Computed values

With r2SCAN+rVV10 on rescaled rev-vdW-DF2 geometries, we obtain for Hf_Si defect 2.8 Å beneath the Si/Ti-terminated (131) surface of C54 TiSi2 (axes a < b < c) (remark: the same calculation in rev-vdW-DF2 missed its lab check on pure metals) a substitution energy (Hf taken from solid Hf, Si returned to solid Si) of 1.05 eV and a segregation energy (from the like site 4.6 Å deep, negative if this site is favored) of -0.20 eV.

Calculations on TiN(100) with one N at 2.1 Å depth replaced by Pt with BEEF-vdW on rescaled rev-vdW-DF2 geometries (remark: the same calculation in rev-vdW-DF2 missed its lab check on pure metals) yield a substitution energy (Pt taken from solid Pt, N returned to gaseous NH3 minus 3/2 H2) of 5.75 eV and a segregation energy (from the like site 4.3 Å deep, negative if this site is favored) of -0.34 eV.

Calculations on I substituted for one Si atom 0.6 Å below the Si-terminated hexagonal MoSi2(10-11) surface (I relaxes off the site) with BEEF-vdW on rescaled rev-vdW-DF2 geometries (remark: the same calculation in rev-vdW-DF2 missed its lab check on pure metals) yield a substitution energy (I taken from gaseous HI minus ½ H2, Si returned to solid Si) of -0.50 eV and a segregation energy (from the like site 4.5 Å deep, negative if this site is favored) of -5.21 eV.

With rev-vdW-DF2, we obtain for a single B-for-Ti substitution 5.1 Å under the mixed Si–Ti termination of TiSi(210) (axes b < c < a, B relaxes off the site) (remark: this method missed its lab check on pure metals) a substitution energy (B taken from gaseous BH3 minus 3/2 H2, Ti returned to solid Ti) of 2.67 eV.

With RPBE on rescaled rev-vdW-DF2 geometries, we obtain for Nb in place of one Ni atom 0.1 Å below the Ni/Si-terminated NiSi(010) surface (axes b < a < c) (remark: the same calculation in rev-vdW-DF2 missed its lab check on pure metals) a substitution energy (Nb taken from solid Nb, Ni returned to ferromagnetic solid Ni) of 0.84 eV and a segregation energy (from the like site 5.0 Å deep, negative if this site is favored) of -0.98 eV.

Calculations on Sn on Ru's site in amorphous Ru72B28 (mean over sites) with PBEsol on r2SCAN geometries (remark: not checked against measurements; a learned potential made the glass) yield a substitution energy (against bulk Sn and bulk Ru) of 0.49 eV.

Calculations on Sb on one top-plane N site of the N-terminated ε-TaN(10-11) surface (Sb relaxes off the site) with rev-vdW-DF2 (remark: this method missed its lab check on pure metals; metastable, as the impurity lies lower away from the site) yield a substitution energy (Sb taken from gaseous SbH3 minus 3/2 H2, N returned to gaseous NH3 minus 3/2 H2) of -0.68 eV and a segregation energy (from the like site 4.8 Å deep, negative if this site is favored) of -9.15 eV.

With RPBE on rescaled rev-vdW-DF2 geometries, we obtain for Rh substituting for one Ru atom at a depth of 3.0 Å in Ru(10-10) (remark: the same calculation in rev-vdW-DF2 missed its lab check on pure metals) a substitution energy (Rh taken from solid Rh, Ru returned to solid Ru) of 0.04 eV and a segregation energy (from the like site 4.6 Å deep, negative if this site is favored) of 0.09 eV.